Calculated properties

formula & symmetry & theory & result \\
\hline
Mg$_{8}$Pt$_{2}$Sn & C2/m, no. 12 & r2SCAN & average Bader charge of Mg 1.47 e; average Bader charge of Pt -4.38 e; average Bader charge of Sn -2.99 e \\
CoGe2La2Ru & P-4m2 & r2SCAN & 5d-projected electron count per La site in the occupied bands 2.3; E$_{F}$-referenced center of mass of the occupied La 5d partial DOS -2.04 eV; 4f-projected electron count per La site in the occupied bands 0.2; E$_{F}$-referenced center of mass of the occupied La 4f partial DOS -1.77 eV; 3d-projected electron count per Co site in the occupied bands 7.9; E$_{F}$-referenced center of mass of the occupied Co 3d partial DOS -1.60 eV \\
Zr2Ag & Cmcm & r2SCAN & average Bader charge of Zr 0.53 e; average Bader charge of Ag -1.06 e \\
Mg$_{8}$Pd$_{2}$Au & Immm, no. 71 & r2SCAN & 4d-projected electron count per Pd site in the occupied bands 9.7; E$_{F}$-referenced center of mass of the occupied Pd 4d partial DOS -3.31 eV; 5d-projected electron count per Au site in the occupied bands 9.8; E$_{F}$-referenced center of mass of the occupied Au 5d partial DOS -5.15 eV \\